Simulation summary

SrCr5S8 [Cm, No. 8]
functional: HSE06
theoretical bandgap: 0.1 eV

Na3CeSm2S6 [C2/m]
functional: r²SCAN
remark: 4f levels left out
theoretical bandgap: 0.7 eV

BiVS2 [P-1, No. 2]
functional: r²SCAN
theoretical bandgap: 0.0 eV

K2Sc2ZrSe6 [C2/m, No. 12]
functional: HSE06
theoretical bandgap: 1.9 eV

Sr3NiInO6 [P21/c, No. 14]
functional: HSE06
theoretical bandgap: 2.4 eV

MnAuSe4 [P2/m]
functional: HSE06
theoretical bandgap: 0.0 eV

C10H4CuN5O2 [P-1, No. 2]
functional: HSE06
theoretical bandgap: 1.9 eV

Ba2CuO2F2 [I4/mmm, No. 139]
functional: r²SCAN
theoretical bandgap: 0.0 eV

BaMnSi2S6 [C2/c, No. 15]
functional: HSE06
theoretical bandgap: 3.1 eV

Ca2ZnO2Br2 [I4/mmm]
functional: HSE06
theoretical bandgap: 3.4 eV

C30H22Co2N4O10 [P-1, No. 2]
functional: r2SCAN+rVV10
theoretical bandgap: 1.4 eV

Cs2Sn2As2Se [C2/m, No. 12]
functional: r2SCAN+rVV10
theoretical bandgap: 0.0 eV